r²SCAN on r²SCAN+rVV10 geometries gives a slab model of the monoclinic HfO2 (110) surface (P21/c, free-standing, 8 cation layers) (H2O coverage of 1 per 38 Å² on each side) (remark: not checked against measurements) a total energy referenced to the bulk monoclinic (P21/c) crystal and isolated H2O molecules at T = 0 K of 242.0 meV per cation.

PBEsol on r²SCAN+rVV10 geometries gives an antipolar Pbca Hf0.5Zr0.5O2 (001) slab in vacuum (6 cation layers) (Miller indices referred to a 10.0 × 5.2 × 5.1 Å cell, alternating Hf and Zr planes, 5 H2O adsorbed per 53 Å² cell on each surface) (remark: not checked against measurements) a total energy referenced to the bulk monoclinic (P21/c) crystal and isolated H2O molecules at T = 0 K of -91.5 meV per cation and a total energy of the corresponding bulk phase relative to the bulk m-phase (P21/c) of 41.1 meV per cation.

r²SCAN on r²SCAN+rVV10 geometries predicts that a free-standing (111) film of 8 cation layers cut from monoclinic (P21/c) ZrO2 (with 4 H2O taken up on each face per 49 Å² cell) (remark: not checked against measurements) has a total energy referenced to the bulk monoclinic (P21/c) crystal and isolated H2O molecules at T = 0 K of -37.4 meV per cation.